First-principles data

## Ge5Si3 in P3m1, +0.5% biaxial strain in the (0001) plane
LDA results
lowest optical phonon at the zone centre (negative if imaginary): 55.88 cm⁻¹